Computed values

We ran PBE+D3(BJ) on CdZnMg2Cl8 (space group P-1) and found that its static εr is 6.9.

We ran DFT (PBEsol) on Ba2OS (space group R-3m) and found that its lattice constant a is 4.149 Å and its cell length c is 20.62 Å.

We ran DFT (PBEsol) on neutral H at an interstitial site in SnSi5C6 (space group P3m1) (simulation box of 36 atoms) and found that its computed largest eigenvalue gap in the neighborhood of the Fermi level is 1.099 eV and its computed E_LUMO − E_HOMO is 0.000 eV.

When a (111)-oriented surface of ferrite (elemental iron) (6.6 Å thin film) is calculated with PET-OMat-S (machine-learned potential), the surface formation energy is 2.78 J m⁻². Experimentally, Fe (Im-3m) has a mean surface energy of 2.1 J/m² (generally measured just below the melting point).

We ran PET-MAD-S 1.6+D3(BJ) (machine-learned potential) on Bi2Sb2Se3S3 (space group Cm) and found that its mean atomic volume is 26.4 Å³ per atom.

When the (100) surface of TiVO4 (space group Cmmm) (9.6 Å film) is calculated with DFT (PBEsol), the density of states within about 0.2 eV of the Fermi energy is 0.335 states/eV per atom, the spin polarisation near the Fermi level is 89.87 % and the maximum site-projected spin moment is 0.950 Bohr magnetons.

When a (111) thin film of AuAg3 (thickness: approx. 9 Å) is calculated with revPBE, the WF is 4.44 eV.

We ran DFT (PBEsol) on ordered Sn0.5Ge0.5O2 (space group P-42_1m) and found that its heat of formation is -1.75 eV atom⁻¹.

We ran DFT (LDA) on the (110) surface of IrRhAl2 (space group P4/mmm) (6.3 Å film) and found that its WF is 5.15 eV.

We ran r2SCAN+D4 on a neutral As vacancy defect in Al3As2Sb (space group I-4m2) (30-atom cell, μi = μi(pure element)) (remark: doubtful: it includes the strain energy of another functional's geometry) and found that its defect formation energy is 4.63 eV.

When Cd3Mg3SeTe5 (space group Cm) is calculated with MACE-MPA-0+D3(BJ) (machine-learned potential), the Hill shear modulus is 11.47 GPa, the Young's modulus (Voigt–Reuss–Hill average) is 31.34 GPa, the highest zone-center phonon frequency of the computed cell is 265.1 cm-1 and the enthalpy of mixing ΔH_mix from the Cm end members Cd6SeTe5 and Mg6SeTe5 is 8.967 meV per atom.

When Sn on the In site in ordered In0.5Al0.5N (space group I-42d) (substituted fraction x = 1/8) is calculated with r2SCAN+rVV10 (remark: doubtful: it includes the strain energy of another functional's geometry), the energy of substitution is 1.33 eV.

When a two-dimensional (2D) nanosheet of GaIn2SeS3 (space group P3m1) (2-layer stack) is calculated with rev-vdW-DF2 (remark: doubtful), the WF is 4.23 eV.

We ran DFT (r2SCAN) on the WZrHf2C4(010) surface (space group C2/m) (4.8 Å thin film) and found that its WF is 3.62 eV.

We ran PET-OMat-S (machine-learned potential) on As on the Te site (site 3 of 7) in ordered MoSe0.25Te1.75 (space group P3m1) (substituted fraction x = 1/21) (remark: doubtful: it includes the strain energy of another functional's geometry) and found that its energy of substitution is 0.60 eV.

We ran WC on the Mo2WSi6(001) surface (space group C222) (19.8 Å thin film) and found that its WF is 4.52 eV.

We ran DFT (PBE) on a (10-10) thin film of CoRe3 (thickness: approx. 9 Å) and found that its WF is 4.68 eV.

We ran DFT (PBEsol) on Sn4SrBa3O12 (space group P-42m) (remark: doubtful: it includes the strain energy of another functional's geometry) and found that its enthalpy of mixing ΔH_mix from the I4/mcm end members SrSnO3 and BaSnO3 is 7.832 meV per atom.

When Ti6BGaSi (space group P-6) is calculated with DFT (LDA) (remark: doubtful: it includes the strain energy of another functional's geometry), the heat of formation is -0.59 eV atom⁻¹.

We ran DFT (r2SCAN) on ZrHfPb2O6 (space group Imm2) and found that its mass density is 8.968 g/cm^3, its average nearest-neighbour interatomic distance is 2.099 Å, its lattice constant a is 5.860 Å, its unit-cell parameter b is 8.250 Å, its cell length c is 5.976 Å and its average nearest-neighbor distance around Zr (CN = 6) is 2.110 Å.

When a two-dimensional (2D) nanosheet of orthorhombic germanium monoselenide (2-layer stack) is calculated with rev-vdW-DF2, the me* is 0.17 m0.

We ran DFT (PBE) on WC-type TaC (space group P-6m2) and found that its density of states within about 0.2 eV of the Fermi energy is 0.807 states/eV per atom and its average band velocity magnitude at EF is 3.743 10⁵ m/s.

When the ordered Ga0.5Al0.5As(11-20) surface (space group P3m1) (10.0 Å thin film) is calculated with HSE06@PBE, the computed direct band gap is 2.161 eV.

When the (100) surface of PdNiGaAs (space group Pmn21) (3.5 Å film) is calculated with DFT (PBEsol), the computed band gap is 0.00 eV.

When ScHf3ZrAlN2 (space group P3m1) is calculated with SevenNet-l3i5 (machine-learned potential), the compression modulus is 127 GPa.

When a neutral Ga-on-B antisite in GaBP2 (space group R3m) (28-atom cell, μi = μi(pure element)) is calculated with DFT (r2SCAN) (remark: doubtful: it includes the strain energy of another functional's geometry), the defect formation energy is -0.65 eV.

We ran WC on the (001) surface of Na4SnS4 (space group P-421c) (14.0 Å film) and found that its electron affinity χ is 3.70 eV.

When Zn2CdMgSeTe3 (space group Pm) is calculated with WC, the mean atomic volume is 29.7 Å³ per atom.

We ran DFT (LDA) on a sheet of hexagonal GaTe (space group P63/mmc) (2 layers) and found that its energy of cleavage is 0.20 J m⁻².

When Cl on the S site (site 4 of 4) in SnTi2ZrS8 (space group C2/m) (Cl doping level: 12.5%) is calculated with PBE+D3(BJ), the lattice constant a is 23.49 Å, the unit-cell parameter b is 3.485 Å, the cell length c is 6.239 Å, the average distance from the dopant site to its 3 nearest neighbors is 2.676 Å and the relative change in mean atomic volume is 1.658 %.

When the (100) surface of HfGeO4 (space group I-4m2) (7.7 Å film) is calculated with DFT (PBEsol), the average nearest-neighbour interatomic distance is 1.866 Å, the distance between the top and bottom atomic planes of the slab is 6.149 Å and the closest atom–atom distance is 1.747 Å.

We ran PET-OMat-S (machine-learned potential) on a neutral P-on-Al antisite (site 2 of 3) in Ga2Al3P4As (space group Cm) (30-atom cell, from the pure elements) and found that its defect formation energy is 2.90 eV.